cubic perovskite SrNbO3 (space group Pm-3m), at 5 GPa / PBEsol / density of states within about 0.2 eV of the Fermi level 0.227 states/eV per atom